| Formula | Theory | Remark | Directionally averaged isotopically pure lattice thermal conductivity κ_lat at room temperature from the Boltzmann transport equation with r²SCAN+U [W/mK] |
|---|---|---|---|
| tetragonal spinel copper chromite | r2SCAN+U | without scattering by spins | 7.12 |